First-principles data

We ran EAM (force field) on orthorhombic Au$_5$Cu$_2$Ni$_2$ (Imm2, orthorhombic) and found that its volume is 14.7 Å³ per atom.
We ran PET-OMat-S (machine-learned potential) on tetragonal SrB$_2$C$_2$ (P4/mbm, tetragonal) and found that its volume is 12.0 Å³ per atom.
We ran DFT-r2SCAN on Lu substituting for Ta in wolframite-type GaTaO4 (P2/c) (1 in 8) (remark: doubtful: two programs disagree under PBEsol) and found that its net spin moment of the cell is 2 μB.
We ran r2SCAN+D3(BJ)-ATM on Ti6N5 (C2/m) and found that its volume is 10.2 Å³ per atom.
We ran AM05 on the monoclinic MgRuO$_4$ (001) surface (P2/c, monoclinic) (t$_{film}$ = 5.0 Å) and found that its density of states within about 0.2 eV of the Fermi level is 0.678 states/eV per atom.
When monoclinic Zr$_8$N$_2$O (C2/m, monoclinic) is calculated with MACE-MPA-0 (machine-learned potential), the bulk modulus is 137 GPa.
When Fe substituting for Se (site 2 of 2) in beta-SeO2 (Pmc21) (1 in 8) is calculated with rVV10, the net spin moment of the cell is 4 μB and the largest spin moment on one atom is 2.727 μB.
We ran vdW-DF-cx on the (110) surface of Sc4AsSe4 (I4/m) (12.0 Å film) and found that its work function is 3.73 eV.
We ran DFT-PBEsol on rhombohedral Zr$_2$TiMnS$_6$ (R3, rhombohedral) and found that its density of states within about 0.4 eV of the Fermi level is 0.499 states/eV per atom, its spin polarisation near the Fermi level is -18.34 % and its largest spin moment on one atom is 3.655 μB.
When a neutral indium antisite on the antimony site (site 2 of 3) in trigonal In$_5$AlAs$_3$Sb$_3$ (P3m1, trigonal) (supercell of 36 atoms) is calculated with DFT-PBEsol (remark: doubtful), the net spin moment of the cell is 0.440 μB and the largest spin moment on one atom is 0.062 μB.
When rhombohedral GaAl$_5$N$_5$P (R3, rhombohedral) is calculated with DFT-PBEsol, the calculated widest gap near the Fermi level is 2.118 eV and the calculated gap between filled and empty levels is 2.118 eV.
When the tetragonal NaAlSe$_2$ (110) surface (I-42d, tetragonal) (t$_{film}$ = 11.7 Å) is calculated with rev-vdW-DF2 (remark: doubtful: it includes the strain energy of another functional's geometry), the surface energy is 0.52 J/m².
We ran DFT-HSE06 on a tellurium-on-arsenic substitution (site 3 of 3) in tetragonal Al$_6$As$_5$Sb (P-4m2, tetragonal) (on 1 of 20 sublattice sites) (remark: doubtful: it includes the strain energy of another functional's geometry) and found that its substitution energy is 1.39 eV.
When Sb substituting for P in Y8As4P3S (R-3m) (1 in 6) is calculated with OFR2 (remark: doubtful: it includes the strain energy of another functional's geometry), the substitution energy is 1.40 eV.
When the trigonal Ru$_3$CuAl$_2$ (10-10) surface (P-3m1, trigonal) (t$_{film}$ = 7.3 Å) is calculated with HSE12s, the density of states within about 0.2 eV of the Fermi level is 0.394 states/eV per atom.
We ran DFT-r2SCAN on the orthorhombic Pb$_3$TeO$_4$I$_2$ (010) surface (Amm2, orthorhombic) (t$_{film}$ = 5.7 Å) and found that its surface energy is 0.40 J/m².
We ran PET-MAD-S 1.6 (machine-learned potential) on a neutral Pt vacancy in NbPtPd4 (Cmmm) (36-atom cell, from the pure elements) and found that its formation energy is 2.08 eV.
We ran DFT-r2SCAN on orthorhombic BaZnInGa$_2$ (Imm2, orthorhombic) and found that its density of states within about 0.2 eV of the Fermi level is 0.347 states/eV per atom.
We ran sX-LDA on a 2D sheet of monoclinic ZrPt$_2$S$_2$Se$_4$ (Cm, monoclinic) (2L) (remark: doubtful) and found that its ionization potential is 6.10 eV.
When P substituting for Se in Cd2GeSe4 (I-4) (1 in 20) is calculated with DFT (LDA), the net spin moment of the cell is 1 μB and the largest spin moment on one atom is 0.746 μB.
We ran PBE0@PBE on a neutral cadmium antisite on the zinc site in cubic ZnCd$_3$Se$_4$ (P-43m, cubic) (supercell of 32 atoms) and found that its calculated widest gap near the Fermi level is 2.183 eV and its calculated gap between filled and empty levels is 2.183 eV.
When Y substituting for Cr in Cr2GaC MAX phase (P63/mmc) (1 in 16) is calculated with r2SCAN+rVV10 (remark: doubtful), the substitution energy is -0.88 eV.
When monoclinic Co$_2$Au$_{10}$InSn$_3$ (Cm, monoclinic) is calculated with DFT-PBEsol, the volume is 17.5 Å³ per atom.
When a neutral vacancy on the molybdenum sublattice (8-fold site) in tetragonal Ta$_5$Mo$_4$Fe (P4/mmm, tetragonal) (supercell of 40 atoms) is calculated with DFT-PBEsol, the density of states within about 0.4 eV of the Fermi level is 0.754 states/eV per atom, the spin polarisation near the Fermi level is 6.44 %, the net spin moment of the cell is 2.356 μB and the largest spin moment on one atom is 0.970 μB.